DFT results

- HfCa4N4 (P-1): r2SCAN calculated density 4.34 g cm⁻³, formation energy ΔE_cp relative to the most competing phases -16 meV atom⁻¹, cohesive energy of the solid 5.11 eV/atom
- Ba4OF6 (P42/nmc): r2SCAN calculated density 4.76 g cm⁻³, formation energy ΔE_cp relative to the most competing phases 25 meV atom⁻¹, cohesive energy of the solid 5.38 eV/atom
- ZrCuSiAs-type LaZnAsO (P4/nmm): r2SCAN calculated density 6.44 g cm⁻³, formation energy ΔE_cp relative to the most competing phases -130 meV atom⁻¹, cohesive energy of the solid 4.86 eV/atom
- FeCaSrO3Cl (P4/nmm): r2SCAN calculated density 4.16 g cm⁻³, cohesive energy of the solid 5.23 eV/atom
- Nb2Ba3O7 (I4/mmm): HSE06 calculated density 6.57 g cm⁻³, formation energy ΔE_cp relative to the most competing phases 33 meV atom⁻¹
- SnSc3 (P63/mmc): r2SCAN calculated density 4.62 g cm⁻³, formation energy ΔE_cp relative to the most competing phases -8 meV atom⁻¹, cohesive energy of the solid 4.35 eV/atom, density of states at the Fermi energy 0.49 per eV per atom
- Sn2PdCa (Cmcm): r2SCAN calculated density 6.86 g cm⁻³, formation energy ΔE_cp relative to the most competing phases -10 meV atom⁻¹, cohesive energy of the solid 3.86 eV/atom, density of states at the Fermi energy 0.31 per eV per atom
- Ir5Hf2Si3 (Cmc21): r2SCAN calculated density 15.57 g cm⁻³, formation energy ΔE_cp relative to the most competing phases 72 meV atom⁻¹, cohesive energy of the solid 7.15 eV/atom, density of states at the Fermi energy 0.31 per eV per atom
- InSbSe (C2/m): r2SCAN+rVV10 calculated density 6.15 g cm⁻³, formation energy ΔE_cp relative to the most competing phases 87 meV atom⁻¹, cohesive energy of the solid 3.06 eV/atom, density of states at the Fermi energy 0.28 per eV per atom
- LiOH·H2O (C2/m): optB86b-vdW calculated density 1.53 g cm⁻³, formation energy ΔE_cp relative to the most competing phases -21 meV atom⁻¹ [experiment: density = 1510 kg/m³, or 1.51 g/cm³ (monoclinic, 298 K)]
- Ca3Si9B36C (R3m): r2SCAN calculated density 2.61 g cm⁻³, formation energy ΔE_cp relative to the most competing phases -30 meV atom⁻¹, cohesive energy of the solid 5.96 eV/atom
- Tl4Na3 (R-3m): r2SCAN calculated density 7.35 g cm⁻³, formation energy ΔE_cp relative to the most competing phases -2 meV atom⁻¹, cohesive energy of the solid 1.81 eV/atom, density of states at the Fermi energy 0.33 per eV per atom
- CoCu2YBa2O7 (Pmmm): r2SCAN calculated density 6.33 g cm⁻³, formation energy ΔE_cp relative to the most competing phases 32 meV atom⁻¹, cohesive energy of the solid 5.27 eV/atom, density of states at the Fermi energy 0.17 per eV per atom
- Mo5VB4 (P4/m): r2SCAN calculated density 8.61 g cm⁻³, formation energy ΔE_cp relative to the most competing phases 13 meV atom⁻¹, cohesive energy of the solid 6.27 eV/atom, density of states at the Fermi energy 0.44 per eV per atom
- InMg2CuSe4 (Pmn21): r2SCAN+rVV10 calculated density 4.48 g cm⁻³, cohesive energy of the solid 3.62 eV/atom
- W5Li7O16 (P1): r2SCAN+U+rVV10 calculated density 7.05 g cm⁻³, formation energy ΔE_cp relative to the most competing phases 53 meV atom⁻¹
- Nb2C (Pnma): r2SCAN calculated density 7.78 g cm⁻³, formation energy ΔE_cp relative to the most competing phases -65 meV atom⁻¹, cohesive energy of the solid 7.42 eV/atom, density of states at the Fermi energy 0.20 per eV per atom [experiment: Nb2C (Fe2N type, P63/mmc): density = 7800 kg/m³, or 7.8 g/cm³; Nb2C (hexagonal, P63/mmc): cohesive energy = 8.1 eV per atom (atomization energy from thermochemical data at 298 K)]
- Sr2Rh2Al (C2/c): r2SCAN calculated density 5.85 g cm⁻³, formation energy ΔE_cp relative to the most competing phases 51 meV atom⁻¹, cohesive energy of the solid 4.15 eV/atom, density of states at the Fermi energy 0.39 per eV per atom
- geikielite (magnesium titanate) (R-3): r2SCAN+U calculated density 3.89 g cm⁻³, formation energy ΔE_cp relative to the most competing phases -18 meV atom⁻¹ [experiment: density = 3.91 g/cm³ (298 K)]
- AlGa3Sc3 (C2/m): r2SCAN calculated density 4.60 g cm⁻³, formation energy ΔE_cp relative to the most competing phases 37 meV atom⁻¹, cohesive energy of the solid 4.09 eV/atom, density of states at the Fermi energy 0.52 per eV per atom
- LiCaBi (Pnma): optB86b-vdW calculated density 5.56 g cm⁻³, formation energy ΔE_cp relative to the most competing phases -84 meV atom⁻¹
- Te2Se (P63mc): r2SCAN+rVV10 calculated density 6.05 g cm⁻³, formation energy ΔE_cp relative to the most competing phases 54 meV atom⁻¹, cohesive energy of the solid 2.51 eV/atom
- SnNiSc (P-62m): r2SCAN calculated density 7.02 g cm⁻³, formation energy ΔE_cp relative to the most competing phases -2 meV atom⁻¹, cohesive energy of the solid 4.63 eV/atom, density of states at the Fermi energy 0.29 per eV per atom
- InCo6Ti5 (P-3m1): r2SCAN calculated density 7.22 g cm⁻³, formation energy ΔE_cp relative to the most competing phases 0 meV atom⁻¹, cohesive energy of the solid 4.89 eV/atom, density of states at the Fermi energy 0.36 per eV per atom
- CaTeO3 (calcium tellurite) (P21): r2SCAN+rVV10 calculated density 4.33 g cm⁻³, formation energy ΔE_cp relative to the most competing phases 21 meV atom⁻¹, cohesive energy of the solid 4.82 eV/atom
- VGdB4 (Pbam): r2SCAN calculated density 6.85 g cm⁻³, formation energy ΔE_cp relative to the most competing phases 7 meV atom⁻¹, cohesive energy of the solid 6.28 eV/atom, density of states at the Fermi energy 0.21 per eV per atom
- β-dicalcium silicate (P21/c): r2SCAN calculated density 3.34 g cm⁻³, formation energy ΔE_cp relative to the most competing phases 15 meV atom⁻¹, cohesive energy of the solid 6.19 eV/atom [experiment: density = 3.31 g/cm³ (β (larnite), X-ray density)]
- MoAlO3 (C2/c): r2SCAN+U calculated density 4.59 g cm⁻³, formation energy ΔE_cp relative to the most competing phases 82 meV atom⁻¹
- RuO2 (ruthenium dioxide) (P42/mnm): PBEsol calculated density 7.17 g cm⁻³, formation energy ΔE_cp relative to the most competing phases -193 meV atom⁻¹, density of states at the Fermi energy 0.57 per eV per atom [experiment: density = 6970 kg/m³, or 6.97 g/cm³ (tetragonal, 298 K)]
- In3Rh4Mn (Im-3m): r2SCAN calculated density 10.60 g cm⁻³, formation energy ΔE_cp relative to the most competing phases 5 meV atom⁻¹, cohesive energy of the solid 4.56 eV/atom, density of states at the Fermi energy 0.18 per eV per atom
- Al3CuP2Se2 (P-4m2): r2SCAN calculated density 3.59 g cm⁻³, formation energy ΔE_cp relative to the most competing phases 6 meV atom⁻¹, cohesive energy of the solid 4.06 eV/atom
- NbRhP (Pnma): r2SCAN calculated density 8.85 g cm⁻³, formation energy ΔE_cp relative to the most competing phases -60 meV atom⁻¹, cohesive energy of the solid 6.06 eV/atom, density of states at the Fermi energy 0.59 per eV per atom